{"compound": "Na1 Sb1 Se3", "space_group": "C2/m, monoclinic", "method": "r²SCAN", "effective mass of electrons [m0]": 0.26}
{"compound": "C4 Mo3 N2 Ti3", "space_group": "P4mm, tetragonal", "method": "GGA-PBEsol", "bulk modulus B0 [GPa]": 318}
{"compound": "CsNaCl2", "space_group": "P4/nmm", "method": "WC", "hole conductivity effective mass (directional harmonic mean) [m0]": 1.758}
{"compound": "Ag1 Au1 Cs2 S4 Ti1", "space_group": "C222, orthorhombic", "method": "r²SCAN", "enthalpy of formation [eV atom⁻¹]": -1.16}
{"compound": "Be2Ge2P3Sb", "space_group": "C2", "method": "GGA-PBEsol", "Debye temperature from elastic wave velocities [K]": 455.7}
{"compound": "NiSiO3", "space_group": "R-3", "method": "HSE", "theoretical energy gap [eV]": 5.07}
{"compound": "Al2 Ca1 Se4", "space_group": "I422, tetragonal", "method": "HSE", "theoretical energy gap [eV]": 3.74}
{"compound": "As1 F4 K1", "space_group": "C2, monoclinic", "system": "(001) in-plane biaxial strain of +1.5%", "method": "QSGW", "theoretical smallest direct gap [eV]": 9.824}